wurtzite GaN (P63mc), vacancy of Ga, charge 0, spin 3/2, about C3v symmetry, nucleus: Ga with 4 N at 1.94 to 1.96 Å, 4.93 Å from the atom with the most spin / HSE06 / quadrupole coupling eQVzz/h of ⁶⁹Ga 4.14 MHz / field-gradient asymmetry η 0.00 / net spin on the atom (in its Voronoi cell) -0.001 electrons / net p spin on the atom (in its PAW sphere) -0.001 electrons